First-principles data

orthorhombic zinc germanium dinitride(100) surface (10.8 Å slab) was studied in DFT-LDA, where its surface energy per unit area equals 1.99 J m-2.
Within r2SCAN meta-GGA, GaAl2PAs2(11-20) surface [P3m1] (4.0 Å slab) is found to have a CBM depth below vacuum of 3.66 eV.
Within GFN1-xTB (tight binding), CuAg3I4 [P-43m] is found to have a CBM effective mass of 0.30 m0.
Within r2SCAN meta-GGA, Cs3AgO [P63/mmc] is found to have a calculated VBM–CBM gap of 1.68 eV.